Ge substituting for Al in AgAl4 (C2/m) (1 in 24) was studied in MS0 (remark: doubtful: it includes the strain energy of another functional's geometry), where its substitution energy equals 0.33 eV.
Within TM, N substituting for C in Ta3ZnC2 (P63/mmc) (1 in 16) (remark: doubtful: it includes the strain energy of another functional's geometry) is found to have a substitution energy of -0.57 eV.
Cr_Al in MgAl2O4 (magnesium aluminum oxide) (I4_1/amd) (1/8 substitution) was studied in DFT-PBEsol, where its substitution energy equals 2.89 eV.
Sb substituting for Se (site 2 of 3) in Cd2Zn4S3Se3 (Pm) (1 in 6) was studied in DFT-r2SCAN, where its substitution energy equals 2.53 eV.
Within MS-PBEl, Zn_Cu in TiCuAl intermetallic (I4mm) (1/9 substitution) (remark: doubtful: it includes the strain energy of another functional's geometry) is found to have a substitution energy of 0.13 eV.
Within vdW-DF2, Zn_Co in Heusler MnCo2Si (Fm-3m) (1/16 substitution) (remark: doubtful: it includes the strain energy of another functional's geometry) is found to have a substitution energy of 1.69 eV.
P substituting for Zn in Cu2ZnSnS4 (I-4) (1 in 4) was studied in MACE-MPA-0+D3(BJ) (machine-learned potential), where its substitution energy equals 2.89 eV.
Se substituting for Sb (next to 1 Al and 3 Ga) in Ga5Al3As6Sb2 (Pm) (1 in 4) was studied in PET-OMAD-S (machine-learned potential), where its substitution energy equals -0.82 eV.